First-principles data

titanium vanadium aluminum carbide (Ti$_4$VAl$_2$C$_3$) (R-3m, no. 166), B-for-C substitution (next to 3 Ti and 3 V), 1 in every 12 substituted by HSE06 -> density of states within about 0.4 eV of the Fermi level 0.269 states/eV per atom
In2SbSe (P4/mmm), Bi substituting for In (next to 2 Sb and 4 Se), 1 in 16 by r2SCAN+SOC -> density of states within about 0.4 eV of the Fermi level 0.311 states/eV per atom